Simulation summary

When the MnP-type NiSi (111) twin boundary with Ti in place of Si (0.88 solutes per nm² of boundary) is calculated with LAK + Landauer transport (remark: the same calculation in r2SCAN missed its lab check on pure metals' clean boundaries; may not be converged), the solute-induced increase in specific grain boundary resistance is 0.1 fΩ m², the area-specific resistance is 1.72 fΩ m², the mean electron reflection probability is 51.1 % and the Landauer conductance per unit area is 0.2967 ×10¹⁵ S/m².
When the gas-phase abstraction Sc(Me-amd)3 + CH3 → Sc(CH3NC(CH2)NCH3)(Me-amd)2 + CH4 (Me-amd: N,N'-dimethylacetamidinate) is calculated with r2SCAN-D4//ωB97X-D3(BJ) (remark: the same calculation in ωB97M-V missed its lab check on transition metals' reaction enthalpies), the molar reaction enthalpy ΔrH at T = 298 K is -37.4 kJ mol⁻¹.
We ran HISS on an O-vacancy–F complex near the interface of SiO₂ on Si₀.₂₅Ge₀.₇₅(001) at its own relaxed lattice constant (z = 0.0 Å into amorphous SiO₂, with z = 0 at interface 1) (remark: one site in one model; not checked against measurements) and found that its binding energy relative to an isolated F atom (positive if bound) with the Fermi level at the valence band maximum of Si₀.₂₅Ge₀.₇₅ is 4.42 eV and its F binding energy relative to the gas-phase atom (positive when bound, EF midway between the VBM and CBM of Si₀.₂₅Ge₀.₇₅) is 3.87 eV.
We ran r2SCAN on an In atom (bonded to 5 O; 3.45 Å from the defect) at an O vacancy (charge 0; the missing O was bonded to 3 Ga; nearest metals Ga at 1.5 Å, Ga at 1.6 Å, Ga at 2.3 Å, In at 3.5 Å and Ga at 3.7 Å) in a-InGaO (In:Ga = 1:5) (remark: such values missed their lab check, which had only other elements; a learned potential made the glass) and found that its ¹¹⁵In nuclear quadrupole coupling constant (C_Q) is 234 MHz and its electric-field-gradient (EFG) asymmetry η is 0.61.
When Hf-site In adjacent to Hf-site Ta in monoclinic hafnium oxide (most stable geometry for each charge state) is calculated with HSEsol (remark: not checked against measurements), the relaxation volume in charge state 0 is -1.0 Å3, the rate of change of formation energy with (001) in-plane biaxial tensile strain at charge 0 is 35 meV/% and the strain derivative of the defect formation energy under uniaxial tension along [100], charge state 0 is 8 meV/%.
When Si₂H₆* → SiH₃SiH₂* + H* on Ir(211) with 1.6 hfac ligands per nm² preadsorbed (1.82 nm² cell, hfac: hexafluoroacetylacetonate) is calculated with harmonic transition-state theory on RPBE//rev-vdW-DF2 (remark: any barrier to entering the layer is left out), the log10 γ (reaction probability per gas-phase collision with the surface, no blocking by the layer, 300 °C) is -15.6.
When a Si atom (bonded to 2 O at 1.62 to 1.66 Å and 2 Si at 2.34 Å; bonded to the added O; 1.3 Å into the Si from the interface) at a regular Si-Si bond with added O (charge 0; 1.1 Å into the Si from the interface) in a stack of nitrided SiO2 on Si(001) is calculated with HSE06 ΔSCF (remark: atoms' shifts narrowly missed their lab check; one small model of the interface; the frozen core made Si's shifts 12% too large in test molecules), the Si 2p core-level shift relative to the same atom in the defect-free structure is 0.65 eV.
When the reaction Cu(s) + CH3CH2I(g) → CuI(s) + 3/4 C(s) + 5/4 CH4(g) is calculated with optB88-vdW//rev-vdW-DF2 (remark: not checked against measurements), the ZPE-uncorrected reaction energy (electronic energies only) is -1.25 eV, the ΔrG at 200 °C, pi = 1 bar for every gas is -1.35 eV, the ΔrG at 300 °C, pi = 1 bar for every gas is -1.36 eV and the ΔrG at 400 °C, pi = 1 bar for every gas is -1.37 eV.
When Y-site Si adjacent to a H interstitial defect in C-type yttrium oxide (charge +1, spin 1/2, on the Y site with 6 O at a mean 2.28 Å, about C1 symmetry, nucleus: O with 1 Si at 1.67 Å and 3 Y at 2.36 to 2.54 Å, 1.67 Å from the atom with the most spin) is calculated with PBEsol on HSE06 geometries (remark: this charge is never the stable one), the ¹⁷O isotropic hyperfine coupling constant is -52.3 MHz, the anisotropic ¹⁷O hyperfine coupling constant b (A∥ = a + 2b) is -9.98 MHz, the oxygen-17 quadrupole coupling constant (QCC) is -2.84 MHz and the Voronoi spin population of the atom is 0.067 electrons.
We ran G0W0@ωB97X-D3(BJ)//ωB97X-D3(BJ) on gaseous NiOI (name: iodooxonickel) (remark: not checked against measurements) and found that its BE of occupied level 1 (levels counted from the highest, degeneracies grouped) is 9.9 eV, its BE of occupied level 2 (levels counted from the highest, degeneracies grouped) is 9.9 eV, its BE of occupied level 3 (levels counted from the highest, degeneracies grouped) is 11.2 eV, its BE of occupied level 4 (levels counted from the highest, degeneracies grouped) is 11.4 eV, its BE of occupied level 5 (levels counted from the highest, degeneracies grouped) is 11.7 eV and its BE of occupied level 6 (levels counted from the highest, degeneracies grouped) is 11.9 eV.
When the reaction Ru(tmm)(CO)3* → Ru(CH2C(CH)CH2)(CO)3* + H* on Al-terminated RuAl(100) precovered with 1.9 tmm per nm² (1.61 nm² cell, tmm: trimethylenemethane) is calculated with optB88-vdW//rev-vdW-DF2 (remark: the same calculation in rev-vdW-DF2 missed its lab check on clean surfaces' barriers; it binds differently on the clean surface), the ΔEa,app (covered − clean), with gas-phase reference states is -0.16 eV.
We ran rev-vdW-DF2 on the band of the Al-O stretch of OH bonded to two Al (mixed with the bend of OH bonded to two Al; 2 modes per cell) at the reacting site before the step O-H* + O-Hf(OH)3* → (O)2Hf(OH)2* + H2O (earlier: HfCl4 binds at O-H and loses Cl as HCl, then H2O replaces the grafted group's Cl with OH, releasing HCl (three times)) on hydroxylated (0001) surface of α-Al₂O₃ at a bridging OH coverage of 15.3 nm⁻² (in-plane cell area of 1.4 nm²) and found that its mean length of the bonds involved in the stretch is 1.817 angstrom.
We ran r2SCAN on an O vacancy near the interface of nitrided SiO2 on Si0.75Ge0.25(110) strained to Si (within a-SiO₂, 0.6 Å beyond interface 1, first shell of 2 Si) (remark: one site in one model; shallow levels aren't counted) and found that its lowest-energy charge state over the entire Si₀.₇₅Ge₀.₂₅ bandgap is 0.00 e.
When a w-Al₀.₆₇Sc₀.₃₃N(0001) capacitor (Pt(111) electrodes, shorted, V = 0) (8 cation planes thick, ordered alloy with zigzag chains of the rarer cation, fcc Pt strained to fit the film, abrupt single-domain model, with Ti in place of the metal of the electrode's first plane at its top interface, polarized away from the top interface, planes counted from the interface that the polarization points away from) is calculated with r2SCAN+rVV10 (remark: not checked against measurements; an electrode reconstructed), the mean QTAIM charge of the cations in cation plane 7 is 2.23 e and the mean QTAIM charge of the cations in cation plane 8 is 2.18 e.
We ran HISS on Ti-site Re in tetragonal strontium titanate (No. 140) (net spin moment: 0 μB for charge +3, 1 μB for charge +2) (remark: depends on the cell's size; may include a distortion of the host itself; from an extrapolated curve; such barriers missed their lab check, and real ones can be far lower) and found that its classical electron-capture energy barrier from the crossing of the configuration-coordinate curves, initial charge +3 is 0.14 eV.
When Ti-site Co in rutile (titanium dioxide) (+2 charge state, S = 3/2, symmetry close to Cs) is calculated with HSE06 (remark: a lower, rearranged state exists), the summed spin population Σρ(Co) is 0.32 electrons, the summed spin population Σρ(O) is 2.79 electrons and the summed spin population Σρ(Ti) is -0.11 electrons.
We ran rev-vdW-DF2 on an ordered monolayer of the thiol C6H6S (R-SH → RS* + H*, R = phenyl, H* on a surface anion) on bare hexagonal La2O3(0001) (4.99 molecules per nm², 2 per cell) (remark: includes a rearrangement of the surface) and found that its average number of bonds formed with the substrate is 4 per molecule, its average adsorbate–substrate bond length d(S–La) is 3.06 angstrom and its average adsorbate–substrate bond length d(C–La) is 3.25 angstrom.
When an added Al atom in a-GeS₂ (charge q = +3, EF − E_VBM = Eg/2, mean of the per-cell minimum-energy sites) is calculated with r2SCAN+rVV10 on r2SCAN geometries (remark: not checked against measurements; a learned potential made the glass; charge or spin leaves the guest in some cells; the guest binds to a flaw of the glass in some cells), the heat of solution relative to bulk Al is 0.53 eV and the E_sol (ref. free Al atom) is -3.21 eV.
We ran HSE06 on a V_O filled by one H in amorphous In-W-O, In:W = 14:1 (remark: a learned potential made the glass; not checked against measurements; only 4 of 12 sites gave a value; in r2SCAN it would probably ionise first at some sites) and found that its standard deviation over sites of the lowest single-hop barrier (charge +1, the O about the H rearrange) is 0.17 eV.
When an N atom (bonded to 2 C and Hf, and to Ge of the surface; one of 2 alike) of intact adsorbed HfCp(NMe2)3 on bare Ge(100) p(2×2) surface with tilted dimers (at a coverage of 0.78/nm²) is calculated with r2SCAN+rVV10 (remark: partly dissociated, with a bond stretched by over 18%), the internuclear distance of the nitrogen-carbon bond is 1.48 angstrom, the internuclear distance of the nitrogen-hafnium bond is 2.42 angstrom, the N–Ge bond length to the surface is 2.04 angstrom and the Δz above the uppermost heavy atom of the adsorbate-free surface is 1.5 angstrom.
We ran r2SCAN on an In-site vacancy adjacent to a H interstitial defect in IGZO (No. 10) (cations ordered, In site, first shell of 6 O with mean distance 2.19 Å, m_tot = 2 μB at q = +2 and 1 μB at q = +1) (remark: the same atoms are lower as another defect; one charge would lose its carrier to a band; such energies were too low in their lab check) and found that its vertical emission energy for radiative electron capture at charge state +2 is 0.37 eV and its vertical excitation energy from the VBM to the defect level, initial charge state +2 is 1.42 eV.
We ran r2SCAN+rVV10 on rev-vdW-DF2 geometries on an ordered monolayer of the amine C12H27N (R-NH2 → RNH2*, R = dodecyl) on adsorbate-free monoclinic ZrO₂(001) surface (2.48 molecules/nm², 2 per cell) (remark: this kind of calculation missed its lab check; such changes were mostly too negative; the surface may rebuild to a lower form; includes a rearrangement of the surface) and found that its work function shift ΔΦ on coating (vacuum-level step, excluding band bending) is -1.46 eV.
We ran r2SCAN on a suspended (0001)-oriented film, 3.02 nm in thickness, of molybdenum phosphide (No. 187) (19 atomic layers, Mo-terminated on both sides, ordered N adlayer of 5.5 atoms/nm² on the top surface, T = 300 K, transport along [112̄0], projected onto atomic spheres) and found that its fraction of the ballistic conductance carried by layer 12 from the top (P) is 0.5 %, its fraction of the ballistic conductance carried by layer 13 from the top (Mo) is 8.4 %, its fraction of the ballistic conductance carried by layer 14 from the top (P) is 0.5 %, its fraction of the ballistic conductance carried by layer 15 from the top (Mo) is 8.9 %, its fraction of the ballistic conductance carried by layer 16 from the top (P) is 0.5 % and its fraction of the ballistic conductance carried by layer 17 from the top (Mo) is 12.3 %.
When lutetium-doped wurtzite GaN (33.3% of cation sites) ((0001) film, in-plane biaxial strain +3%, a single quasi-random Ga₃₂Lu₁₆N₄₈ configuration, best (lowest) unconstrained path found for reversing P in 48 f.u.) is calculated with HSE06 on r2SCAN+rVV10 geometries (remark: not checked against measurements), the energy barrier to polarisation reversal, ΔEb is 57.0 meV per formula unit.
When Hf on Si's site next to Mg on Si's site in beta-Si3N4 (P63/m) (in its lowest form at each charge) is calculated with HSE06 (remark: the supercell may bias an open shell's anisotropy; not checked against measurements), the dE_f/dε_∥ ((001) biaxial strain, tension positive, charge state -1, EF = E_VBM) is -423 meV/%, the dE_f/dε for uniaxial stress ∥ [100] (ε > 0 in tension, q = -1, EF = E_VBM, min. over orientations) is -278 meV/% and the max. dE_f/dε over orientations (uniaxial stress ∥ [100], tensile ε > 0, q = -1, EF = E_VBM) is -3 meV/%.
When a heterobilayer of HfSSe over HfSe₂, stacked AbC BaC, with atomic planes Se, Hf, S from the bottom up in the upper layer (stacking written from the bottom layer up, anion sites capitalized, lattice mismatch fully accommodated by strain) is calculated with rev-vdW-DF2 with spin-orbit coupling (remark: not checked against measurements), the theoretical bandgap energy is 0.19 eV.
We ran r2SCAN on HSE06 geometries on B on Si's site next to Mg on Si's site in 4H-SiC (P63mc) (4H polytype, charge 0, spin 3/2, on the quasi-cubic site of Si and the quasi-cubic site of Si, about C1 symmetry, nucleus: B with 4 C at 1.67 to 1.77 Å, part of the defect, 1.67 Å from the atom with the most spin) (remark: the ground state is unsure) and found that its Voronoi spin population of the atom is -0.002 electrons.
We ran r2SCAN on sigma-9 (221)[11̄0] symmetric tilt grain boundary in bcc W containing Cl (1 solute atom per 0.90 nm²) (remark: not checked against measurements) and found that its surface binding energy of the solute relative to a substitutional site in bulk W, negative for binding, for the site inherited from the cleaved boundary is -7.26 eV.
We ran r2SCAN on an O atom (bonded to 2 In and 2 Zn; 3.03 Å from the defect) at interstitial H (charge -1; as H on metal; nearest metals In at 1.9 Å, Zn at 2.0 Å, In at 2.2 Å, In at 3.0 Å and In at 3.4 Å) in amorphous In-Zn oxide (In:Zn = 1:1) (remark: not checked against measurements; a learned potential made the glass; usually not the lowest form at this charge; includes a lasting rearrangement of the glass; without the cell's charged background, about 0.2 eV higher per unit of positive charge; with the core hole its sign may differ) and found that its ΔEB(O 1s, initial state) with respect to the pristine-film O average is -0.17 eV and its initial-state chemical shift of the O 1s XPS binding energy from the same atom's defect-free value is -0.04 eV.
We ran rev-vdW-DF2 on MoSSe bilayer undergoing AbA BcB → AbA CaC interlayer sliding, layers Se-Mo-S (lower) and S-Mo-Se (upper) counted from the bottom (εxx = εyy = -4%, atomic planes listed from the bottom, A/B/C for anions and a/b/c for cations) (remark: not checked against measurements) and found that its lattice constant set equal to that of the correspondingly strained monolayer is 3.099 angstrom, its change in the potential step ΔV = V(vacuum above) − V(vacuum below) is 126.8 mV, its reversible 2D polarisation P⊥ (half the absolute change in perpendicular dipole moment per unit area) is 0.561 pC/m, its 2D elastic tensor component C11 of one layer is 171.0 N/m and its 2D elastic tensor component C12 of one layer is 35.3 N/m.
When Zr migration by the interstitial mechanism in alpha-quartz GeO2 (P3121) (path: the lowest for long-range travel along one line, charge +2) is calculated with PBEsol (remark: not checked against measurements), the migration barrier is 1.88 eV, the migration volume (positive if pressure raises the barrier) is -2.6 Å3, the strain derivative of the migration barrier for biaxial strain in the (001) plane (tensile positive) is 59 meV/%, the minimum strain derivative of the migration barrier over orientations, uniaxial stress along [100] (tensile strain positive) is -15 meV/% and the maximum strain derivative of the migration barrier over orientations, uniaxial stress along [100] (tensile strain positive) is 52 meV/%.
We ran PBEsol on cubic zinc-blende AlN with 12.5% of the cations substituted by Be and 12.5% by Hf (fully relaxed Al₃₆Be₆Hf₆N₄₈ supercell, one special quasi-random structure) (remark: not checked against measurements) and found that its energy difference from the wurtzite phase, E − E_wurtzite is 41.3 meV per formula unit.